Calculated properties

[r2SCAN+U] Na₂Cu₃Se₄O₁₂ (No. 2): energy of formation = -1.1 eV per atom